Simulation summary

Task: estimate the r2SCAN meta-GGA result for ZrGa2 (space group Imma).
Answer: total magnetic moment per atom 0.0 μB per atom